First-principles data

With r2SCAN+D3(BJ), we obtain for Zn₄Se₃ (R3̄m) a density of states within about 0.2 eV of the Fermi level of 0.358 states/eV per atom.
Calculations on ScHf₄Fe₅ (P4/mmm) (keeping the ScTa₄Fe₅ lattice) with MS-B86bl yield a density of states within about 0.2 eV of the Fermi level of 0.239 states/eV per atom.
Calculations on TiWNiAl₅ (P2) (uniaxial strain ∥ [010]: -1.5%) with DFT (PBEsol) yield a density of states within about 0.2 eV of the Fermi level of 0.586 states/eV per atom, an energy relative to the unstrained cell of 3.238 meV/atom and a uniaxial stress, positive in tension of -4.704 GPa.
Calculations on CuVAl (I4mm) with DFT (LDA) yield a density of states within about 0.2 eV of the Fermi level of 0.546 states/eV per atom and a mean Fermi velocity of 3.279 10⁵ m/s.
Calculations on MoFe₂Pt₃ (P4/mmm) ((001) in-plane biaxial strain of -2.4%, no out-of-plane cell relaxation) with DFT (r2SCAN) yield a density of states within about 0.2 eV of the Fermi level of 0.511 states/eV per atom, a spin polarisation near the Fermi level of -29.73 % and a largest spin moment on one atom of 3.278 μB.
With HSEsol, we obtain for ScAuSn (P6₃/mmc) a density of states within about 0.2 eV of the Fermi level of 0.315 states/eV per atom.
With DFT (r2SCAN), we obtain for NaLaRu₂O₆ (P4/mmm) a density of states within about 0.2 eV of the Fermi level of 0.193 states/eV per atom, a spin polarisation near the Fermi level of -80.23 % and a largest spin moment on one atom of 1.402 μB.
Calculations on Sn₄GeSi₃ (P3m1) (P = 3 GPa) with LAK yield a density of states within about 0.2 eV of the Fermi level of 0.201 states/eV per atom.